Calculated properties

formula	case	functional	remark	Hf 4f7/2 BE (vs. E_vac of the adsorbate-free surface, one-point calibration to experiment) [eV]
amorphous HfO2 bearing 6.7 fluorine atoms per square nanometer	surface Hf atom (bonded to 5 O and F, and to C of the adsorbate; 3.3 Å below the adsorbate-free surface's top heavy atom) beside intact adsorbed AlEt3, areal coverage of 0.84 per square nanometer	HSE06 ΔSCF on r²SCAN+rVV10 geometries	its lab check passed, but had no case like this; one small patch, and a learned potential made the glass; the surface is metastable, as it has a lower form; its calibration, in a metal, may not carry over; less sure for a transition metal in a compound	22.68